{"formula": "orthorhombic Pb3SO6", "sg": "Cmcm", "xc": "r²SCAN+rVV10", "calculated energy gap [eV]": 2.96}
{"formula": "orthorhombic NbW3Se8", "sg": "Imm2", "xc": "TPSS", "calculated energy gap [eV]": 0.00}
{"formula": "VNbSe4", "sg": "P21/c", "case": "spins ferromagnetic", "xc": "HSEsol", "calculated energy gap [eV]": 0.00}
{"formula": "tetragonal Sr3HfTiO7", "sg": "I4mm", "case": "+2% (110) biaxial strain", "xc": "HSE06 hybrid DFT", "calculated energy gap [eV]": 3.28}
{"formula": "ordered W0.5Mo0.5S1.5Se0.5", "case": "atomically thin sheet", "xc": "HSE03", "calculated energy gap [eV]": 1.97}
{"formula": "trigonal Sn2PtSe6", "sg": "P-3m1", "case": "uniaxial strain ε = -1.2% along [11-20]", "xc": "DFT-LDA", "calculated energy gap [eV]": 0.00}
{"formula": "trigonal Pb3STe2", "sg": "P-3m1", "xc": "DFT (PBE)", "calculated energy gap [eV]": 0.66}
{"formula": "monoclinic PbSiCSn", "sg": "Cm", "case": "at 1 GPa", "xc": "AM05", "calculated energy gap [eV]": 0.00}
{"formula": "ScVPSb", "sg": "P63mc", "case": "at 15 GPa", "xc": "PW91", "calculated energy gap [eV]": 0.00}
{"formula": "cubic GeSnO3", "sg": "Pm-3m", "xc": "PW91", "calculated energy gap [eV]": 1.68}
{"formula": "ZrW2TaSi8", "sg": "C222", "xc": "WC", "calculated energy gap [eV]": 0.00}
{"formula": "tetragonal RbAgF3", "sg": "I4/mcm", "xc": "DFT (PBEsol)", "calculated energy gap [eV]": 0.00}
{"formula": "B2 AuZn", "sg": "Pm-3m", "case": "sheared by +4.5% between the [001] and [110] axes", "xc": "DFT-LDA", "calculated energy gap [eV]": 0.00, "experimental value": "unstrained AuZn (CsCl type, Pm-3m): band gap 0 eV (a metal, no gap)"}
{"formula": "hexagonal TiWGe", "sg": "P-62m", "case": "-0.5% (11-20) biaxial strain", "xc": "optB88-vdW", "calculated energy gap [eV]": 0.00}
{"formula": "hexagonal LiBeSb", "sg": "P63mc", "xc": "DFT (PBEsol)", "calculated energy gap [eV]": 0.79}
{"formula": "Zn4S3O", "sg": "Cm", "case": "-1.2% biaxial strain in the (010) plane", "xc": "SCAN", "calculated energy gap [eV]": 1.21}